First-principles data

GGA-PBEsol run on Pd5HgSe [P4/mmm], cell and coordinates from the r²SCAN meta-GGA finished: product ρλ of resistivity and mean free path (constant mean free path, along a) = 28.2 ×10⁻¹⁶ Ω m², product ρλ of resistivity and mean free path (constant mean free path, along c) = 25.6 ×10⁻¹⁶ Ω m², product ρλ of resistivity and mean free path (constant mean free path, from the conductivity's mean over directions) = 27.3 ×10⁻¹⁶ Ω m²